{"formula": "V_Si near the SiO2/4H-SiC(1-100) interface", "case": "interface 2, 2.1 Å deep in SiC (4H polytype), site with C coordination number 4", "xc": "HSE06", "remark": "one site in one model; the defect moves or rebonds away from this site; includes a wider rearrangement of the stack; this method missed its lab check", "E(+2/+1) − EV in terms of the 4H-SiC valence band edge [eV]": 1.16, "E_CBM − ε(+2/+1) in 4H-SiC [eV]": 1.98, "Et − Ev (+2/+1), a-SiO2 [eV]": 3.65, "EC − Et (+2/+1, a-SiO2) [eV]": 3.82, "E(+1/0) − EV in terms of the 4H-SiC valence band edge [eV]": 2.48, "E_CBM − ε(+1/0) in 4H-SiC [eV]": 0.65}